{"compound": "Ba-Ag compound Ba3Ag", "space_group": "Cmcm, No. 63", "system": "(001) facet, Ba termination above BaAg", "method": "r2SCAN meta-GGA", "work function φ [eV]": 2.43}